First-principles data

Within ωB97M-V/SMD//B3LYP-D4, the first transition state in the aqueous cleavage of the Si-O bond of Si(OH)3-OPO(OH)2 (a cluster model of phosphosilicate glass) by HF with HCl (3 further explicit waters, etchant at 1 mol/L, its parts already together, associative path; at this point: Si-F forms and H transfer) is found to have a Si-O Wiberg bond order (bond to the leaving group) of 0.62, a charge of the central Si in Knizia's intrinsic atomic orbital scheme of 1.93 e, a leaving O atom charge (IAO) of -0.97 e and a Wiberg bond index of the forming Si–F bond of 0.24.

Within PBE0-D3(BJ) on r2SCAN+rVV10 geometries, the reaction Si-C + H2S → Si-SH + H-C of one molecule with one Si-C bond in hydrogenated amorphous silicon carbide (SiC:H) with 42% H (modelled as Si40C44H60) (at one 1.88 Å bond picked as typical, with the attacked Si bonded to 4 C, and the leaving C to 2 H and 2 Si at angles of 107°, 108° and 111° to the bond) (remark: barely checked against measurements; the glass is a bond-switching model; probably about 0.2 eV too low, to judge by coupled cluster on molecules) is found to have an E_TS (vs. free gas + empty glass) of 2.68 eV and an E_a (from the molecule's lowest state next to the bond) of 2.99 eV.

Within r2SCAN+rVV10, the ligand transfer O* + SOBr2 → O-SOBr* + Br*, which hands Br to a top Mg atom (originally bonded to 5 O) on (100)-oriented MgO with a clean surface (1.41 nm² supercell) (remark: not checked against measurements; the ligand ends on another atom) is found to have an activation energy from the adsorbed state of 0.62 eV, an E_TS relative to the separated reactants of -0.65 eV and a reverse barrier (from the adsorbed state) of 1.17 eV.

Within r²SCAN, tungsten incorporated on the hafnium sublattice adjacent to silicon incorporated on the hafnium sublattice (W_{Hf}–Si_{Hf}) in HfZrO4 (HZO) (space group Pc) (polar orthorhombic phase, Hf and Zr in alternate (001) planes, charge +2, C1 symmetry, local vibrational mode: the highest of 3 found about its light atoms) (remark: its lab check passed, but had no case like this) is found to have a ν_harm of 887 cm⁻¹, an ω_harm (96-site cell, 1 k-point) of 891 cm⁻¹, a wavenumber ν̃ in the harmonic approximation (Si-30 replacing Si-28 on the defect's Si site) of 882 cm⁻¹ and an ω_harm (¹⁶O→¹⁸O, one O at 1.67 Å from defect Si) of 854 cm⁻¹.

Bi_3 on β-Si3N4(10-10) (4.5 NH2 nm⁻² and 4.5 NH nm⁻²) (lowest-energy structure found, unreacted with the surface) was studied in r2SCAN+rVV10 (remark: this method missed its lab check; may include a change of the surface itself), where its reaction energy for cluster(N) → cluster(N−1) + isolated adatom, all adsorbed equals 2.18 eV.

A freestanding 4-nm-thick (111)-oriented thin film of cubic Co (cobalt) (space group Fm-3m) (20-atomic-layer-thick film) was studied in GGA-PBEsol (remark: a lower magnetic state may have been missed), where its electronic density of states at the Fermi energy, N(E_F) equals 1.12 states/(eV atom).

the post-reaction complex of the ligand exchange PtCl2(CO)2 + Ga(CH3)3 → Pt(CH3)Cl(CO)2 + Ga(CH3)2Cl in the gas phase (multiplicity = 1) was studied in PW6B95-D3(BJ)//ωB97X-D3(BJ) (remark: not checked against measurements), where its relative enthalpy ΔH at 298 K (isolated reactants taken as zero) equals -143.2 kJ mol⁻¹.

Within rev-vdW-DF2//r2SCAN+rVV10, hydroxylated bixbyite In2O3(111) (3.4 bridging OH per nm²) with adsorbed BF3 (molecularly adsorbed at 0.56 per nm²) (remark: not checked against measurements) is found to have an adsorption energy (negative if bound) of -1.77 eV.

A C atom (in a molecule with no bond to the surface; bonded to 3 H and C; one of 3 alike) of intact adsorbed Sb(OEt)3 on α-cristobalite SiO2(101) with 4.9 single silanols per nm² (coverage 0.61 per nm²) was studied in r2SCAN+rVV10, where its C-H bond distance equals 1.09 Å, its carbon–carbon bond length equals 1.51 Å and its vertical offset Δz from the highest non-H atom of the pre-adsorption surface equals 2.9 Å.

Within DD-r2SCAN, yttrium incorporated on the zirconium sublattice adjacent to carbon incorporated on the oxygen sublattice (Y_{Zr}–C_{O}) in monoclinic zirconium dioxide (most favourable atomic arrangement for each defect charge) (remark: the supercell may bias an open shell's anisotropy; not checked against measurements) is found to have a slope of the defect formation energy versus biaxial strain in the (001) plane (tensile positive) for charge state 0 of -236 meV/% and a strain derivative of the defect formation energy under uniaxial tension along [100], charge state 0 of -112 meV/%.

Within r²SCAN, an O atom (bonded to 3 In and 1 Zn; 3.81 Å from the defect) at interstitial H (charge -1; as a hydroxyl; nearest metals Ga at 2.3 Å, Zn at 2.5 Å, In at 2.6 Å, In at 2.8 Å and Zn at 2.8 Å) in amorphous InGaZnO_x (In/Ga/Zn molar ratio 3/1/2) (remark: such values missed their lab check; a learned potential made the glass; it may ionize in a larger cell; metals trap two of the electrons, and in HSE06 such forms are almost never as stable as charge +1) is found to have a ¹⁷O quadrupolar coupling constant C_Q of -2.08 MHz and a η (EFG) of 0.81.

Within r²SCAN, an O vacancy with added N near the interface of monoclinic HfO2(001) on amorphous SiO2 (z = 0.8 Å into m-HfO2, with z = 0 at interface 2) (remark: one site in one model; the passivant doesn't stay bonded at the defect; the same calculation in HSE06 missed its lab check) is found to have a trap energy above the monoclinic HfO2 valence band, +4/+3 transition of 0.13 eV.

Within RPBE on r2SCAN geometries, vacancy-assisted bismuth migration in trigonal Ta2C (tantalum hemicarbide) (space group P-3m1) (occupying the Ta lattice site, associated with a missing Ta atom) (remark: the same calculation in r2SCAN missed its lab check) is found to have a diffusion activation energy at constant vacancy concentration of 2.65 eV.

gaseous SbMe3 (name: trimethylantimony) was studied in binary-encounter-Bethe (BEB) theory on G0W0 levels//ωB97X-D3(BJ) (remark: not checked against measurements), where its electron collisional ionisation rate coefficient in a Maxwellian plasma with kT_e = 2 eV equals 6.6e-16 m³/s, its electron collisional ionisation rate coefficient in a Maxwellian plasma with kT_e = 3 eV equals 4.4e-15 m³/s, its electron collisional ionisation rate coefficient in a Maxwellian plasma with kT_e = 5 eV equals 2.5e-14 m³/s and its electron collisional ionisation rate coefficient in a Maxwellian plasma with kT_e = 10 eV equals 1.2e-13 m³/s.

The reaction Na-O + NH3 → Na-NH2 + H-O of one molecule with one Na-O bond in vitreous Na2Si2O5 (at a representative 2.33 Å Na–O bond, with the attacked Na coordinated by 5 O, and the leaving O by 1 Si and 3 Na at 94°, 101° and 113° to that bond) was studied in r2SCAN+rVV10 (remark: not checked against measurements; a learned potential made the glass; other bonds change too; the search is unsure in glasses with a metal), where its pre-reactive complex energy relative to the separated reactants (free molecule and empty glass) equals -0.35 eV.

Within RPBE on r2SCAN geometries, vacancy-assisted yttrium migration in cubic OsAl (space group Pm-3m) (occupying the Os lattice site, associated with a missing Os atom) (remark: not checked against measurements) is found to have a vacancy–solute binding energy, positive for attraction of 0.19 eV.